We ran r2SCAN on an ordered alloy with B on 1 of 8 Al sites in AlN (space group P63mc) (wurtzite structure, neutral Al7BN8 cell of symmetry P3m1, in shear on (10-10) along [-12-10], other stresses relaxed) (remark: past the peak, where the crystal may have given way) and found that its strain energy (at 13% shear strain) is 61.5 meV/atom. We ran r2SCAN on Mo (space group Im-3m) (in biaxial tension in (110), equal strains in the plane, free along its normal) and found that its strain energy (at 0.8% biaxial strain) is 2.7 meV/atom, its strain energy (at 2% biaxial strain) is 16.4 meV/atom, its strain energy (at 4% biaxial strain) is 61.5 meV/atom, its strain energy (at 6% biaxial strain) is 128.8 meV/atom, its strain energy (at 8% biaxial strain) is 211.3 meV/atom and its strain energy (at 9.4% biaxial strain) is 275.5 meV/atom. When Rh (space group Fm-3m) (in hydrostatic tension) is calculated with r2SCAN (remark: run without spin, though a magnetic state lies lower at the highest stress; past the first instability in r2SCAN), the strain energy (at 10% mean linear strain) is 726.8 meV/atom, the strain energy (at 12% mean linear strain) is 970.0 meV/atom, the strain energy (at 14% mean linear strain) is 1225.1 meV/atom, the strain energy (at 16% mean linear strain) is 1486.5 meV/atom and the strain energy (at 18% mean linear strain) is 1749.8 meV/atom. When LiO3Ta (space group R3c) (LiNbO3-type, uniaxial compression along [0001], other stress components relaxed) is calculated with r2SCAN (remark: past the first instability in r2SCAN), the strain energy (at 26% compressive strain) is 576.9 meV/atom, the strain energy (at 28% compressive strain) is 665.2 meV/atom, the strain energy (at 28.5% compressive strain) is 687.6 meV/atom, the strain energy (at 29% compressive strain) is 710.3 meV/atom, the strain energy (at 29.5% compressive strain) is 733.0 meV/atom and the strain energy (at 30% compressive strain) is 756.2 meV/atom. We ran r2SCAN on Si (space group Fd-3m) (shear plane (111), shear direction [11-2], remaining stresses zero) and found that its strain energy (at 21% shear strain) is 133.0 meV/atom, its strain energy (at 24.5% shear strain) is 171.5 meV/atom, its strain energy (at 28% shear strain) is 211.9 meV/atom, its strain energy (at 31.5% shear strain) is 254.0 meV/atom, its strain energy (at 35% shear strain) is 296.4 meV/atom and its strain energy (at 38.5% shear strain) is 339.0 meV/atom. We ran r2SCAN on Al (space group Fm-3m) ([100] compression with full transverse and shear relaxation) and found that its strain energy (at 11.2% compressive strain) is 63.8 meV/atom, its strain energy (at 12% compressive strain) is 72.2 meV/atom, its strain energy (at 12.5% compressive strain) is 77.2 meV/atom, its strain energy (at 13% compressive strain) is 82.1 meV/atom and its strain energy (at 14% compressive strain) is 91.0 meV/atom. We ran r2SCAN on an ordered substitutional alloy with Sc occupying 1/2 of the Ga sites in GaN (space group P6_3mc) (wurtzite phase, neutral P3m1 GaScN2 cell with complete (0001) layers of Sc, sheared on the (10-10) plane in the [-12-10] direction, remaining stresses relaxed to zero) and found that its strain energy (at 21% shear strain) is 96.0 meV/atom and its strain energy (at 24.5% shear strain) is 117.2 meV/atom. We ran r2SCAN on HfO2 (space group P2_1/c) (baddeleyite-type, a < b < c setting, β = 100°, uniaxial strain ⊥ (010), no lateral cell relaxation) and found that its strain energy (at 9.8% tensile strain) is 115.6 meV/atom, its strain energy (at 10.5% tensile strain) is 128.3 meV/atom and its strain energy (at 12% tensile strain) is 152.0 meV/atom. When Ta (space group Im-3m) (in hydrostatic tension) is calculated with r2SCAN, the strain energy (at 0.8% mean linear strain) is 6.4 meV/atom, the strain energy (at 2% mean linear strain) is 38.9 meV/atom, the strain energy (at 4% mean linear strain) is 148.2 meV/atom and the strain energy (at 6% mean linear strain) is 317.0 meV/atom. When Ir (space group Fm-3m) (shear plane (111), shear direction [11-2], remaining stresses zero) is calculated with r2SCAN (remark: past the first instability in r2SCAN), the strain energy (at 12.2% shear strain) is 122.0 meV/atom, the strain energy (at 14% shear strain) is 152.5 meV/atom, the strain energy (at 15% shear strain) is 170.7 meV/atom and the strain energy (at 17.5% shear strain) is 213.8 meV/atom. We ran r2SCAN on Al3Nb (space group I4/mmm) (D022 structure, in tension along [110], other stresses relaxed) and found that its strain energy (at 15% tensile strain) is 230.6 meV/atom, its strain energy (at 17.5% tensile strain) is 292.4 meV/atom, its strain energy (at 20% tensile strain) is 355.6 meV/atom, its strain energy (at 22.5% tensile strain) is 418.1 meV/atom and its strain energy (at 25% tensile strain) is 476.7 meV/atom. When AsIn (space group F-43m) (stretched along [100], otherwise unconstrained) is calculated with r2SCAN, the strain energy (at 15% tensile strain) is 110.8 meV/atom, the strain energy (at 17.5% tensile strain) is 151.0 meV/atom, the strain energy (at 20% tensile strain) is 196.7 meV/atom, the strain energy (at 22.5% tensile strain) is 247.1 meV/atom, the strain energy (at 25% tensile strain) is 301.5 meV/atom and the strain energy (at 27.5% tensile strain) is 358.3 meV/atom.